DFT results

r2SCAN run on Ba2LaCu3O7 [P4mm], Cl substituting for O (site 3 of 4), 1 in 28 finished: density of states N(E) averaged over approximately EF ± 0.4 eV = 0.336 states/eV per atom
r2SCAN run on Ti2InS [R3m] finished: density of states N(E) averaged over approximately EF ± 0.4 eV = 0.721 states/eV per atom
r2SCAN run on AgAl5 [P4/mmm], Al-site Sn (site 1 of 3), 1 in every 20 substituted (remark: doubtful) finished: density of states N(E) averaged over approximately EF ± 0.4 eV = 0.329 states/eV per atom
HSE06 run on MgScZnIn [F-43m], Au substituting for Mg, 1 in 8 finished: density of states N(E) averaged over approximately EF ± 0.4 eV = 0.295 states/eV per atom
HISS run on AuCuSn2 [P3m1] finished: density of states N(E) averaged over approximately EF ± 0.4 eV = 0.278 states/eV per atom
HSE06 run on Pd6SnTe2 [P-62m], I substituting for Te, 1 in 6 finished: density of states N(E) averaged over approximately EF ± 0.4 eV = 0.317 states/eV per atom
r2SCAN+D3(BJ) run on YSi2 [P6/mmm], Si-site Li, 1 in every 16 substituted finished: density of states N(E) averaged over approximately EF ± 0.4 eV = 0.437 states/eV per atom
PBEsol run on Ir2PtCuAl8 [P422] finished: density of states N(E) averaged over approximately EF ± 0.4 eV = 0.436 states/eV per atom
HSE06 run on Ca2Au4Ga3Sn [P-4m2], neutral Sn on the Ga site (4-fold site), supercell of 30 atoms finished: density of states N(E) averaged over approximately EF ± 0.4 eV = 0.333 states/eV per atom
HSE12s run on Zr4NiZn3 [P4/mmm], Zn-site Hg (site 2 of 2), 1 in every 12 substituted (remark: doubtful: the cells may differ in a second way, such as a distortion that only some of them made, so their differences needn't come from the stated change) finished: density of states N(E) averaged over approximately EF ± 0.4 eV = 0.612 states/eV per atom
r2SCAN+rVV10 run on Ge3Sb2Se3Te3 [P1], neutral interstitial O, supercell of 33 atoms finished: density of states N(E) averaged over approximately EF ± 0.4 eV = 0.253 states/eV per atom
PBEsol run on D019 Fe3Ge, Ge-site Cu, 1 in every 6 substituted finished: density of states N(E) averaged over approximately EF ± 0.4 eV = 0.846 states/eV per atom, spin polarization near the Fermi level = -8.57 %, net spin magnetic moment per cell = 37.4 μB, largest atomic spin magnetic moment = 2.150 μB